{"formula": "intermetallic Fe2Co3", "case": "(0001)-oriented film, about 8 Å thick ({111} on the underlying cubic axes), with Ni for the outermost Co", "xc": "HSE", "remark": "doubtful: the result may owe much to the strain of another method's geometry", "E_vac − EF [eV]": 4.08}
{"formula": "intermetallic CuSn4", "sg": "P4/nbm", "case": "(101) facet, 4.3 Å film", "xc": "r²SCAN", "E_vac − EF [eV]": 4.43}
{"formula": "Hf2CuGe2", "sg": "C2/m", "case": "(010) surface, 3.8 Å film", "xc": "GGA-PBEsol", "E_vac − EF [eV]": 4.44}
{"formula": "intermetallic Ti4Ru5Al", "sg": "P4/mmm", "case": "(101) facet, 8.9 Å film", "xc": "HSE", "E_vac − EF [eV]": 3.49}
{"formula": "copper phosphide Cu2P", "sg": "P4/nmm", "case": "(101) facet, 12.2 Å film", "xc": "GGA-PBEsol", "E_vac − EF [eV]": 4.56}
{"formula": "intermetallic ZrTiMn4", "case": "(10-10)-oriented film, about 12 Å thick", "xc": "HSE", "E_vac − EF [eV]": 3.57}
{"formula": "LuPo", "sg": "Fm-3m", "case": "(110) facet, 8.7 Å film", "xc": "r²SCAN+SOC", "E_vac − EF [eV]": 3.41}
{"formula": "intermetallic Ba2Ag", "sg": "P-3m1", "case": "(10-10) facet, 12.3 Å film", "xc": "r²SCAN", "E_vac − EF [eV]": 2.26}
{"formula": "intermetallic CaAgGa4", "sg": "C2/m", "case": "(110) facet, 15.3 Å film", "xc": "LDA", "E_vac − EF [eV]": 4.12}
{"formula": "intermetallic Ca3Mg4", "sg": "P63/m", "case": "(0001) facet, 5.4 Å film", "xc": "GGA-PBEsol", "E_vac − EF [eV]": 3.19}
{"formula": "TiCoNi2Si2", "sg": "P21/m", "case": "(100) surface, 11.4 Å film", "xc": "GGA-PBEsol", "E_vac − EF [eV]": 4.71}
{"formula": "intermetallic La4Y4Sc", "sg": "I4/mmm", "case": "(101) facet, 9.1 Å film", "xc": "vdW-DF3-opt1", "E_vac − EF [eV]": 3.17}
{"formula": "intermetallic Pd5Ag3", "sg": "Fmmm", "case": "(110) facet, 4.5 Å film", "xc": "GGA-PBEsol", "E_vac − EF [eV]": 5.14}
{"formula": "manganese silver sulfide MnAg3S4", "sg": "I-42m", "case": "(100) facet, 14.0 Å film", "xc": "LDA", "E_vac − EF [eV]": 5.66}
{"formula": "intermetallic Zr3Sn", "sg": "Pm-3m", "case": "(111) facet, 15.3 Å film", "xc": "GGA-PBEsol", "E_vac − EF [eV]": 4.19}
{"formula": "half-Heusler TiRhSb", "case": "(110) facet, 6.4 Å film", "xc": "LDA", "E_vac − EF [eV]": 4.49}
{"formula": "zirconium rhenium sulfide ZrReS4", "case": "neutral rhenium-on-zirconium antisite defect (ReZr) in a sheet, 36-atom cell", "xc": "HSE", "remark": "doubtful", "E_vac − EF [eV]": 5.76}
{"formula": "intermetallic Sr2Ga3", "sg": "Fdd2", "case": "(100) facet, 15.6 Å film", "xc": "HSE", "E_vac − EF [eV]": 2.51}
{"formula": "intermetallic WRh3", "sg": "Pmmn", "case": "(001) facet, 4.7 Å film", "xc": "r²SCAN+D3(BJ)+SOC", "E_vac − EF [eV]": 4.99}
{"formula": "intermetallic YZn3", "sg": "Pnma", "case": "(001) facet, 9.9 Å film", "xc": "r²SCAN", "E_vac − EF [eV]": 3.21}
{"formula": "francium tungsten bromide Fr2WBr6", "case": "(111)-oriented film, about 12 Å thick (on the ordered crystal's own axes), with Cl for the outermost Br", "xc": "GGA-PBEsol", "E_vac − EF [eV]": 3.81}
{"formula": "intermetallic MgHfPtPd", "sg": "F-43m", "case": "(110) facet, 4.6 Å film", "xc": "HISS", "E_vac − EF [eV]": 3.90}
{"formula": "intermetallic Ca2PdIn", "sg": "P4/mmm", "case": "(110) facet, 9.9 Å film", "xc": "HSE", "E_vac − EF [eV]": 3.04}
{"formula": "titanium germanide Ti2Ge", "sg": "I4/mmm", "case": "(001) facet, 21.4 Å film", "xc": "HSE", "E_vac − EF [eV]": 3.66}